HSE run on Ti4Co7Ge6 (Im-3m), Ni substituting for Ti, 12.5% Ni finished: density of states N(E) averaged over approximately E_F ± 0.4 eV = 0.243 states/eV per atom
HSE run on AgTeI (C2/m), (110) slab, 11.7 Å film (remark: doubtful) finished: workfunction = 5.8 eV
GGA-PBEsol run on BaNb7O9 (P4/mmm), Ag substituting for Nb (site 3 of 3), 7.14% Ag finished: density of states N(E) averaged over approximately E_F ± 0.4 eV = 0.325 states/eV per atom
MS-PBEl run on Sc₆RhAs₂ (P31m), titanium-on-scandium substitution (Ti_Sc) (12-fold site), 1 in 18 finished: density of states N(E) averaged over approximately E_F ± 0.4 eV = 1.032 states/eV per atom
GGA-PBEsol run on MnNi₃Zn₂ (P-3m1), (10-10) slab, 7.0 Å film finished: average nearest-neighbor distance = 2.387 Å, slab thickness between the outermost nuclei = 5.631 Å, minimum atomic pair distance r_min = 2.283 Å
GGA-PBEsol run on Al3N2As (Cmc21) finished: orientationally averaged electronic relative permittivity ε_r,∞ = 7.788, direction-averaged n(0) = 2.791
rVV10 run on Ge₂SbS₃ (P-1), selenium-on-antimony substitution (Se_Sb), 1 in 6 finished: energy of substitution = 0.7 eV
r²SCAN run on VW8 (I4/mmm), (100) surface, 18.8 Å film finished: average nearest-neighbor distance = 2.661 Å, slab thickness between the outermost nuclei = 17.05 Å, minimum atomic pair distance r_min = 2.519 Å